DFT results

According to r²SCAN+rVV10, the (110) surface of Ho4Sb3 (I-43d) has a surface formation energy of 1.25 J/m².
According to r²SCAN, LuSc2Pt3 (No. 65) has a volumetric mass density of 12.79 g/cm3, a signed distance to the hull of all other phases (positive above) of 32 meV/atom, an E_coh per atom of 6.21 eV atom⁻¹ and a DOS at the Fermi level of 0.52 per eV per atom.